First-principles data

At the r2SCAN meta-GGA level, Sr3Ge2As4 (C2/c) shows a density of 4.66 g/cm³, an energy above competing phases of 9 meV/atom and a cohesive energy of 3.69 eV/atom.
In experiments on CaMgSi2O6 (C2/c), the density is 3.22 g/cm³ (diopside, single crystal, natural crystal with microfractures). According to r2SCAN+rVV10, diopside (CaMgSi2O6) (C2/c) has a density of 3.31 g/cm³, an energy above competing phases of -19 meV/atom and a cohesive energy of 6.32 eV/atom.
At the r2SCAN meta-GGA level, In₃Pd₂Gd₃ (P6̄2m, #189) shows a density of 8.93 g/cm³, an energy above competing phases of 37 meV/atom, a cohesive energy of 4.20 eV/atom and a states at Fermi level of 0.61 per eV per atom.
At the r2SCAN meta-GGA level, Zn₄CdO₅ (I4̄m2, #119) shows a density of 5.97 g/cm³, an energy above competing phases of 37 meV/atom and a cohesive energy of 3.61 eV/atom.